Simulation summary

DFT (r2SCAN) run on LiTlInNbTe4 (I222) (remark: doubtful) finished: hole mass (harmonic mean over directions) = 0.678 m_e
DFT-LDA run on HgMg3Te3Se (R3m) finished: hole mass (harmonic mean over directions) = 0.271 m_e
DFT-LDA run on CdTiTeO6 (P312) (remark: doubtful) finished: hole mass (harmonic mean over directions) = 1.463 m_e
DFT-LDA run on Ba2AuAlO4 (P4/mmm) (remark: doubtful) finished: hole mass (harmonic mean over directions) = 1.281 m_e
HLE17 run on YScNb2O8 (I-4) finished: hole mass (harmonic mean over directions) = 2.243 m_e
r2SCAN+rVV10 run on ZrTeS4 (P2/m) finished: hole mass (harmonic mean over directions) = 0.215 m_e
DFT (PBEsol) run on CaAg2Se2 (P-3m1) finished: hole mass (harmonic mean over directions) = 0.195 m_e, shear modulus (Hill average) = 24.19 GPa, Young's modulus (Hill average) = 64.08 GPa, elastic constant C11 = 96.44 GPa, elastic constant C12 = 48.13 GPa
DFT (r2SCAN) run on KLuTe2 (R-3m) finished: hole mass (harmonic mean over directions) = 0.333 m_e
DFT (r2SCAN) run on Sc3GaInN5 (Imm2) finished: hole mass (harmonic mean over directions) = 0.520 m_e, highest zone-centre vibration of the computed cell = 657.2 cm⁻¹
DFT (PBEsol) run on LiNbTeO6 (R3) finished: hole mass (harmonic mean over directions) = 2.812 m_e, shear modulus (Hill average) = 95.33 GPa, Young's modulus (Hill average) = 222.5 GPa, elastic constant C11 = 216.2 GPa, elastic constant C12 = 12.44 GPa
OFR2 run on CdMn2TiO6 (R3) (remark: doubtful) finished: hole mass (harmonic mean over directions) = 1.501 m_e
DFT (r2SCAN) run on K2AuH5 (I4mm) (remark: doubtful) finished: hole mass (harmonic mean over directions) = 1.734 m_e
vdW-DF-cx run on B7N5P2 (I-4m2) (remark: doubtful) finished: hole mass (harmonic mean over directions) = 0.439 m_e
r2SCAN+rVV10 run on PbSi7C8 (P-4m2) (remark: doubtful) finished: hole mass (harmonic mean over directions) = 0.797 m_e
DFT (r2SCAN) run on AgGaGeSeS3 (P1) (remark: doubtful) finished: hole mass (harmonic mean over directions) = 1.721 m_e
DFT (PBEsol) run on SrSc2HfO6 (R-3) (remark: doubtful) finished: hole mass (harmonic mean over directions) = 1.097 m_e
TASK run on Mg2Ga2Se3Te2 (P-3m1) finished: hole mass (harmonic mean over directions) = 0.573 m_e
DFT-LDA run on Ge2AsPSe2 (P-1) (remark: doubtful: the gap is so narrow that the bands may be inverted) finished: hole mass (harmonic mean over directions) = 0.490 m_e
DFT (r2SCAN) run on KBC (P-6m2) (remark: doubtful) finished: hole mass (harmonic mean over directions) = 0.438 m_e
DFT-LDA run on YGaCO (R-3m) finished: hole mass (harmonic mean over directions) = 0.295 m_e
DFT (PBEsol) run on MgTiRhAl (F-43m) finished: hole mass (harmonic mean over directions) = 1.039 m_e, shear modulus (Hill average) = 64.65 GPa, Young's modulus (Hill average) = 168.1 GPa, elastic constant C11 = 182.1 GPa, elastic constant C12 = 118.9 GPa
LDA (VWN) run on LaH2Br (R-3m) finished: hole mass (harmonic mean over directions) = 0.543 m_e
vdW-DF3-opt1 run on Sc2PbHfO6 (R3) finished: hole mass (harmonic mean over directions) = 8.154 m_e, shear modulus (Hill average) = 63.47 GPa, Young's modulus (Hill average) = 167.2 GPa, elastic constant C11 = 273.0 GPa, elastic constant C12 = 139.8 GPa
DFT-LDA run on RbLi2F3 (I4/mmm) finished: hole mass (harmonic mean over directions) = 2.188 m_e
TASK run on half-Heusler TiCoAs (remark: doubtful) finished: hole mass (harmonic mean over directions) = 0.615 m_e
TASK run on RbMg4Bi3 (P4/mmm) finished: hole mass (harmonic mean over directions) = 0.515 m_e
DFT-LDA run on Ti2Pt2GeSn (R3m) finished: hole mass (harmonic mean over directions) = 0.723 m_e, shear modulus (Hill average) = 63.97 GPa, Young's modulus (Hill average) = 170.3 GPa, elastic constant C11 = 261.7 GPa, elastic constant C12 = 124.8 GPa
hybrid DFT (HSE06) run on CuAgGa2Br8 (C2) (remark: doubtful) finished: hole mass (harmonic mean over directions) = 4.153 m_e
r2SCAN+D3(BJ) run on Sr3W2O9 (R-3m) (remark: doubtful) finished: hole mass (harmonic mean over directions) = 1.494 m_e
PBEsol+D3(BJ) run on Li4H2O2BrCl (Pm) (remark: doubtful) finished: hole mass (harmonic mean over directions) = 0.626 m_e
DFT (r2SCAN) run on Zn4SSe2Te (I-4) finished: hole mass (harmonic mean over directions) = 0.292 m_e, shear modulus (Hill average) = 29.80 GPa, Young's modulus (Hill average) = 77.27 GPa, elastic constant C11 = 88.50 GPa, elastic constant C12 = 50.88 GPa, elastic constant C13 = 50.91 GPa
r2SCAN+SOC run on Li4SrAs2 (R-3m) finished: hole mass (harmonic mean over directions) = 0.377 m_e